Simulation summary

| crystal | symmetry | case | theory | density of states within about 0.4 eV of the Fermi level [states/eV per atom] | spin polarisation near the Fermi level [%] | net spin moment of the cell [μB] | largest spin moment on one atom [μB] |
|---|---|---|---|---|---|---|---|
| Se4TeV | C2/m, #12 | antimony at the tellurium position (Sb_Te), 1 of 6 replaced | DFT (r2SCAN) | 0.305 | 40.46 | 7.292 | 1.613 |